First-principles data

formula; symmetry; method; low-frequency dielectric constant
RaTiO3; R3m; r2SCAN; 21.6